Calculated properties

Compound & Space group & System & Functional & Remark & Result \\
\hline
Al$_5$Se$_8$ & - & (001)-oriented slab, about 10 Å thick, with tellurium in place of the outermost selenium & PBEsol & - & work function Φ 5.4 eV \\
CaZn$_3$F$_8$ & No. 8 & V$_{F}^{0}$ defect (site 2 of 8), relative to the pure elements, supercell of 36 atoms & LDA & doubtful: it includes the strain energy of another functional's geometry & formation enthalpy 5.7 eV \\
Cu2HgSnTe4 & I-42m & Bi substituting for Sn, 1 in 4 & GAM & doubtful & net spin magnetic moment per cell 0.233 μB; largest local magnetic moment (spin contribution) 0.019 μB \\
Y$_3$FeAl$_3$Sn$_2$(10-10) surface & No. 189 & slab thickness = 18.6 Å & r2SCAN & - & surface energy per unit area 1.2 J/m^2 \\
Rh$_2$PtIn & No. 123 & Zn$_{In}$ defect, substitution level 1/8 & GAM & - & N(E) within ~0.4 eV of E$_F$ 0.976 states/eV per atom \\
Ag$_2$SnSe$_2$Te & No. 36 & - & PBEsol & - & mean atomic volume 29 Å³/atom \\
Ir$_5$Rh$_4$(010) surface & No. 71 & slab thickness = 8.1 Å & r2SCAN+SOC & - & N(E) within ~0.2 eV of E$_F$ 1.301 states/eV per atom \\
TaSn$_2$PtSe$_8$ & No. 156 & - & r2SCAN+rVV10 & - & lattice constant a 3.716 Å; c-axis length 24.25 Å \\